Computed values

The (101̄0) surface of ScTe (P6₃/mmc, hexagonal) was studied in r2SCAN meta-GGA, where its γ_surf equals 0.6 J/m2. Within r2SCAN meta-GGA, KClO₂ (Cmcm, orthorhombic) is found to have a B0 of 23 GPa. monoclinic Ba₂CoSi₂O₇ was studied in r²SCAN+U, where its magnetic moment per atom equals 0.0 μ_B/atom. Within r2SCAN meta-GGA, Ti2TaSi2 (P4/mbm) is found to have a density ρ of 7.27 g/cm3, an energy relative to the most stable decomposition products of -6 meV/atom, an E_coh per atom of 6.12 eV atom⁻¹ and a total DOS at the Fermi energy of 0.41 per eV per atom. Within the relaxation of a second structure type (r²SCAN), LiZrGa (P4/nmm, tetragonal) is found to have a theoretical Kohn–Sham gap change on transformation to the half-Heusler phase of 0.00 eV and a [V(half-Heusler) − V(initial)]/V(initial) of 11.2 %. Within LAK, LiSi₂P₃ (Cc, monoclinic) is found to have a theoretical smallest valence-to-conduction band separation at the same k-point of 1.37 eV. V₄AlC₃ MAX phase was studied in a learned potential, Reuss's bound at 300 K, on a structure that the potential relaxed and DFT didn't, where its KR (300 K, MLIP) equals 215.9 GPa. Within r²SCAN with independent particles and HSE06's gap, at long wavelengths, InAsSe (Pnma, orthorhombic) (gap: HSE06, wavelength: 589, thickness: 500) is found to have a static refractive index in the independent-particle approximation of 2.96 and a zero-frequency birefringence at the independent-particle level of 0.141.